AlCu2Sc3 (space group P4/mmm) by mTASK => density of states within about 0.4 eV of the Fermi level 0.499 states/eV per atom
AlCa6Mg5 (space group C2/m), V_Ca^0 (next to 1 Al, 6 Ca and 7 Mg), 24-atom cell by PBEsol => density of states within about 0.4 eV of the Fermi level 0.779 states/eV per atom
Cu8HfIn3 (space group P1), V_In^0 (next to 12 Cu, 3 Hf and 1 In), 36-atom cell, from the pure elements by PET-OMAD-S (machine-learned potential) => formation energy 1.42 eV
Ga2Mn2Si (0001) (space group P-3m1), 5.0 Å film by r²SCAN => net magnetic moment 1.38 μB per atom
FePt5 (space group P-62m) by PBEsol => volume 14.7 Å³ per atom
ZrWSi, (001) film, about 8 Å thick (on the ordered crystal's own axes), with Ta for the outermost Zr by PBEsol => density of states within about 0.2 eV of the Fermi level 0.638 states/eV per atom
CdO6Sn5 (space group P1) by r²SCAN+D3(BJ) => calculated widest gap near the Fermi level 0.487 eV, calculated gap between filled and empty levels 0.487 eV
WNi4 (space group I4/m), (101) surface, 9.0 Å film by HISS (remark: doubtful: it includes the strain energy of another functional's geometry) => surface energy 3.09 J/m²
Ga5Mg2 (space group I4/mmm), V_Mg^0, 28-atom cell by r²SCAN => density of states within about 0.4 eV of the Fermi level 0.285 states/eV per atom
NbS2Te2W (space group Cm), free-standing 2D crystal, 2 layers by rVV10 => density of states within about 0.2 eV of the Fermi level 0.651 states/eV per atom
Ca2O8SnTi2 (1 1 0) (space group C2/m), 5.3 Å film by r²SCAN => ionization potential 7.26 eV
ordered Ga0.25Al0.75P0.5Sb0.5 (0 1 0) (space group Cm), 4.1 Å film by HSE06 => surface energy 0.54 J/m²
In2Pd2Zn (1 0 0) (space group P4/mbm), 6.9 Å film by optPBE-vdW => work function 4.47 eV
Ag7Al (space group P4/mmm), Ni substituting for Al, 1 in 4 by HSE06 => density of states within about 0.4 eV of the Fermi level 0.276 states/eV per atom
MnO2Rb (space group P-1), S_O (site 4 of 6), 1 in 12 by HISS (remark: not the ground state) => calculated widest gap near the Fermi level 3.459 eV, calculated gap between filled and empty levels 3.459 eV, net spin moment of the cell 24 μB, largest spin moment on one atom 3.488 μB
AsAuCa (space group P31m) by optPBE-vdW => calculated gap between filled and empty levels 0.000 eV
CdHg2Se2Te (1 1 0) (space group Cmc21), 6.6 Å film by sX-LDA => ionization potential 6.10 eV
Cd5S4Te2Zn (space group P3m1), V_S^0 (site 2 of 4), 36-atom cell by HSE06 => calculated widest gap near the Fermi level 0.688 eV, calculated gap between filled and empty levels 0.688 eV
Ag2CdSnSe4 (space group Pm), Cl substituting for Se (site 1 of 4), 12.5% Cl by r²SCAN => lattice constant a 6.941 Å, lattice constant b 4.485 Å, lattice constant c 7.302 Å, mean distance from the doped site to its 4 nearest neighbours 2.807 Å, change in volume per atom 0.474 %
ordered Hf0.5Ti0.5S0.5Se1.5, V_S^0 in a sheet, 36-atom cell, from the pure elements by PET-OMAD-S (machine-learned potential) => formation energy 2.10 eV
ZrTi5C6 (space group P4/mmm), neutral C vacancy (site 3 of 4), 48-atom cell, from the pure elements by HSE06 (remark: doubtful: it includes the strain energy of another functional's geometry) => formation energy 0.46 eV
NbRu4Ti3 (1 1 0) (space group P4/mmm), 10.8 Å film by HSE06 => work function 4.60 eV
ordered W0.6Mo0.4S1.4Se0.6 (space group Cm), free-standing 2D crystal, 1 layer by vdW-DF3-opt2 (remark: doubtful) => electron affinity 3.96 eV
nickel selenide (space group P-3m1), free-standing 2D crystal, 4 layers by r²SCAN+rVV10 => density of states within about 0.2 eV of the Fermi level 0.840 states/eV per atom
Mg3Sc12Zr (space group P4/mmm), Hf substituting for Sc (site 2 of 5), 1 in 24 by PBEsol => substitution energy 0.01 eV
CoPdSn2 (10-10) (space group P-3m1), 3.4 Å film by BLYP => work function 4.02 eV
Pb2SSnTe2 (11-20) (space group P3m1), 8.8 Å film by HISS => calculated band gap 1.59 eV
Hf2InN (space group R-3m) by HSE06 => density of states within about 0.4 eV of the Fermi level 0.312 states/eV per atom
CMg2OSc6 (space group Fm-3m) by r²SCAN+SOC => density of states within about 0.4 eV of the Fermi level 0.787 states/eV per atom
ordered Ga0.75Al0.25Sb (space group P-4m2), Ga_i^0, 32-atom cell by N12 => calculated widest gap near the Fermi level 0.248 eV, calculated gap between filled and empty levels 0.000 eV
Zr3Pt2AuAl3 (space group P-62m), (10-10) surface, 5.9 Å film by r²SCAN => density of states within about 0.2 eV of the Fermi level 0.591 states/eV per atom
stannite Cu2ZnGeS4 (space group I-42m) by HSE06 => lattice constant a 5.309 Å, lattice constant c 10.73 Å [lab value: a = 5.342 Å (reported as stannite, Cu/Zn disorder likely, X-ray diffraction)]